DFT results

[DFT-r2SCAN] Pd4 Sc1 Sn3 Sr2 (space group #115): imaginary part of the interband dielectric function at 3 eV = 7.5, imaginary part of the interband dielectric function at 5 eV = 6.1
[DFT-r2SCAN] As5 Ge1 Y6 (space group #12): imaginary part of the interband dielectric function at 0.5 eV = 26, imaginary part of the interband dielectric function at 0.75 eV = 19, imaginary part of the interband dielectric function at 1 eV = 12, imaginary part of the interband dielectric function at 1.25 eV = 11, imaginary part of the interband dielectric function at 1.5 eV = 10, imaginary part of the interband dielectric function at 2 eV = 7.9
[DFT-r2SCAN] Cr1 Nb1 (space group #221): imaginary part of the interband dielectric function at 3 eV = 29, imaginary part of the interband dielectric function at 5 eV = 18
[DFT-r2SCAN] Mo2 Pd3 (space group #139): imaginary part of the interband dielectric function at 3 eV = 20, imaginary part of the interband dielectric function at 5 eV = 8.7
[DFT-r2SCAN] Cu1 S2 Y3 (space group #71): imaginary part of the interband dielectric function at 0.5 eV = 39, imaginary part of the interband dielectric function at 0.75 eV = 20, imaginary part of the interband dielectric function at 1 eV = 14, imaginary part of the interband dielectric function at 1.25 eV = 11, imaginary part of the interband dielectric function at 1.5 eV = 11, imaginary part of the interband dielectric function at 2 eV = 9.7
[DFT-r2SCAN] Ba3 In8 Mg3 (space group #71): imaginary part of the interband dielectric function at 3 eV = 12, imaginary part of the interband dielectric function at 5 eV = 3.6
[DFT-r2SCAN] N1 Sb3 Zr5 (space group #193): imaginary part of the interband dielectric function at 0.5 eV = 55, imaginary part of the interband dielectric function at 0.75 eV = 41, imaginary part of the interband dielectric function at 1 eV = 31, imaginary part of the interband dielectric function at 1.25 eV = 28, imaginary part of the interband dielectric function at 1.5 eV = 28, imaginary part of the interband dielectric function at 2 eV = 19
[DFT-r2SCAN] Ga2 Ge5 La5 (space group #12): imaginary part of the interband dielectric function at 0.5 eV = 46, imaginary part of the interband dielectric function at 0.75 eV = 34, imaginary part of the interband dielectric function at 1 eV = 28, imaginary part of the interband dielectric function at 1.25 eV = 27, imaginary part of the interband dielectric function at 1.5 eV = 26, imaginary part of the interband dielectric function at 2 eV = 20
[DFT-r2SCAN] Cu4 Si4 Sr3 (space group #71): imaginary part of the interband dielectric function at 0.5 eV = 46, imaginary part of the interband dielectric function at 0.75 eV = 25, imaginary part of the interband dielectric function at 1 eV = 29, imaginary part of the interband dielectric function at 1.25 eV = 17, imaginary part of the interband dielectric function at 1.5 eV = 14, imaginary part of the interband dielectric function at 2 eV = 8.9
[DFT-r2SCAN] B4 Ir1 La2 Rh4 (space group #69): imaginary part of the interband dielectric function at 3 eV = 14, imaginary part of the interband dielectric function at 5 eV = 10
[DFT-r2SCAN] Ca2 Ga2 Pd3 (space group #12): imaginary part of the interband dielectric function at 3 eV = 8.5, imaginary part of the interband dielectric function at 5 eV = 4.4
[r2SCAN+rVV10] Bi1 Ge1 Te3 (space group #11): imaginary part of the interband dielectric function at 3 eV = 27, imaginary part of the interband dielectric function at 5 eV = 3.8
[DFT-r2SCAN] Rh2 Sn4 Y3 (space group #12): imaginary part of the interband dielectric function at 3 eV = 13, imaginary part of the interband dielectric function at 5 eV = 9.6
[DFT-r2SCAN] Ir1 Lu1 Si1 (space group #62): imaginary part of the interband dielectric function at 3 eV = 12, imaginary part of the interband dielectric function at 5 eV = 9.4
[DFT-r2SCAN] Nb2 Ni6 Ta5 (space group #166): imaginary part of the interband dielectric function at 0.5 eV = 124, imaginary part of the interband dielectric function at 0.75 eV = 94, imaginary part of the interband dielectric function at 1 eV = 57, imaginary part of the interband dielectric function at 1.25 eV = 41, imaginary part of the interband dielectric function at 1.5 eV = 33, imaginary part of the interband dielectric function at 2 eV = 23
[DFT-r2SCAN] Ir3 La2 P4 Ti1 (space group #115): imaginary part of the interband dielectric function at 0.5 eV = 42, imaginary part of the interband dielectric function at 0.75 eV = 43, imaginary part of the interband dielectric function at 1 eV = 28, imaginary part of the interband dielectric function at 1.25 eV = 17, imaginary part of the interband dielectric function at 1.5 eV = 17, imaginary part of the interband dielectric function at 2 eV = 13
[DFT-r2SCAN] Fe1 Nb1 Ru1 Zn1 (space group #119): imaginary part of the interband dielectric function at 3 eV = 26, imaginary part of the interband dielectric function at 5 eV = 9.7
[DFT-r2SCAN] Al3 Mg1 Pt4 Sr2 (space group #115): imaginary part of the interband dielectric function at 3 eV = 5.7, imaginary part of the interband dielectric function at 5 eV = 4.8
[DFT-r2SCAN] HfTiNi2Cu2Al2 (space group P-4m2): imaginary part of the interband dielectric function at 3 eV = 14, imaginary part of the interband dielectric function at 5 eV = 11
[DFT-r2SCAN] Mg2 Ni3 Sn1 (space group #166): imaginary part of the interband dielectric function at 0.5 eV = 79, imaginary part of the interband dielectric function at 0.75 eV = 62, imaginary part of the interband dielectric function at 1 eV = 53, imaginary part of the interband dielectric function at 1.25 eV = 29, imaginary part of the interband dielectric function at 1.5 eV = 20, imaginary part of the interband dielectric function at 2 eV = 13
[DFT-r2SCAN] Ca3 Pd2 Si4 (space group #12): imaginary part of the interband dielectric function at 3 eV = 11, imaginary part of the interband dielectric function at 5 eV = 6.8
[DFT-r2SCAN] Nb1 O4 Zr1 (space group #109): imaginary part of the interband dielectric function at 0.5 eV = 32, imaginary part of the interband dielectric function at 0.75 eV = 15, imaginary part of the interband dielectric function at 1 eV = 4.8, imaginary part of the interband dielectric function at 1.25 eV = 4.1, imaginary part of the interband dielectric function at 1.5 eV = 1.8, imaginary part of the interband dielectric function at 2 eV = 1.5
[DFT-r2SCAN] Ca1 Sn2 Zn2 (space group #11): imaginary part of the interband dielectric function at 0.5 eV = 39, imaginary part of the interband dielectric function at 0.75 eV = 20, imaginary part of the interband dielectric function at 1 eV = 17, imaginary part of the interband dielectric function at 1.25 eV = 18, imaginary part of the interband dielectric function at 1.5 eV = 24, imaginary part of the interband dielectric function at 2 eV = 25
[DFT-r2SCAN] Cu3 Ga1 La3 (space group #63): imaginary part of the interband dielectric function at 0.5 eV = 85, imaginary part of the interband dielectric function at 0.75 eV = 69, imaginary part of the interband dielectric function at 1 eV = 51, imaginary part of the interband dielectric function at 1.25 eV = 40, imaginary part of the interband dielectric function at 1.5 eV = 30, imaginary part of the interband dielectric function at 2 eV = 19
[DFT-r2SCAN] Al2 Ir1 Mn1 (space group #139): imaginary part of the interband dielectric function at 0.5 eV = 24, imaginary part of the interband dielectric function at 0.75 eV = 29, imaginary part of the interband dielectric function at 1 eV = 23, imaginary part of the interband dielectric function at 1.25 eV = 20, imaginary part of the interband dielectric function at 1.5 eV = 19, imaginary part of the interband dielectric function at 2 eV = 20
[DFT-r2SCAN] B1 Hf6 Si2 (space group #189): imaginary part of the interband dielectric function at 3 eV = 9.1, imaginary part of the interband dielectric function at 5 eV = 8.4
[DFT-r2SCAN] Mg1 Rh1 Zn4 (space group #216): imaginary part of the interband dielectric function at 0.5 eV = 25, imaginary part of the interband dielectric function at 0.75 eV = 44, imaginary part of the interband dielectric function at 1 eV = 20, imaginary part of the interband dielectric function at 1.25 eV = 12, imaginary part of the interband dielectric function at 1.5 eV = 13, imaginary part of the interband dielectric function at 2 eV = 13
[DFT-r2SCAN] Mg1 Ni5 Sc6 (space group #65): imaginary part of the interband dielectric function at 0.5 eV = 71, imaginary part of the interband dielectric function at 0.75 eV = 36, imaginary part of the interband dielectric function at 1 eV = 20, imaginary part of the interband dielectric function at 1.25 eV = 12, imaginary part of the interband dielectric function at 1.5 eV = 7.4, imaginary part of the interband dielectric function at 2 eV = 7.8
[DFT-r2SCAN] Al4 Er1 Mo2 (space group #139): imaginary part of the interband dielectric function at 0.5 eV = 47, imaginary part of the interband dielectric function at 0.75 eV = 42, imaginary part of the interband dielectric function at 1 eV = 29, imaginary part of the interband dielectric function at 1.25 eV = 24, imaginary part of the interband dielectric function at 1.5 eV = 21, imaginary part of the interband dielectric function at 2 eV = 18
[DFT-r2SCAN] Cu4 Ge2 Sc1 Si2 Y2 (space group #71): imaginary part of the interband dielectric function at 3 eV = 16, imaginary part of the interband dielectric function at 5 eV = 9.1
[DFT-r2SCAN] Nb2 Ru1 Si2 (space group #127): imaginary part of the interband dielectric function at 3 eV = 23, imaginary part of the interband dielectric function at 5 eV = 11
[DFT-r2SCAN] Mg8 Ni1 Pt2 (space group #12): imaginary part of the interband dielectric function at 0.5 eV = 94, imaginary part of the interband dielectric function at 0.75 eV = 49, imaginary part of the interband dielectric function at 1 eV = 36, imaginary part of the interband dielectric function at 1.25 eV = 27, imaginary part of the interband dielectric function at 1.5 eV = 19, imaginary part of the interband dielectric function at 2 eV = 17